First-principles data

Crystal	Symmetry	System	Method	Result
SnSiC2	P3m1	-3% uniaxial strain along [0001], other dimensions held	PW91	computed direct gap E_g,dir 2.208 eV
Cl2 Ni1 O8	-	two-dimensional (2D) nanosheet	DFT (PBEsol)	largest local magnetic moment (spin contribution) 1.604 μ_B